Calculated properties

r2SCAN on HSE06 geometries predicts that Mo in an interstitial position in corundum (Al2O3) (charge +2, spin 1, about S6 symmetry, nucleus: O with 4 Al at 1.89 to 2.13 Å and 1 Mo at 2.07 Å, 2.07 Å from the atom with the most spin, mean of 6 alike) has an eQV_zz/h at the ¹⁷O nucleus of 1.36 MHz and a Voronoi atomic spin population ρ of 0.069 electrons.
r2SCAN on HSE06 geometries gives a Ga substitutional on Hf paired with a vacancy on the O sublattice in ordered Hf0.5Zr0.5O2 (Pc) (polar orthorhombic phase, Hf and Zr in alternate (001) planes, charge -2, spin 1/2, on the O site with 2 Hf and 1 Zr at a mean 2.11 Å, about C1 symmetry, nucleus: O with 1 Hf at 2.02 Å, 1 Ga at 2.04 Å and 1 Zr at 2.15 Å, 4.19 Å from the atom with the most spin) an eQV_zz/h at the ¹⁷O nucleus of -2.26 MHz and a Voronoi atomic spin population ρ of 0.018 electrons.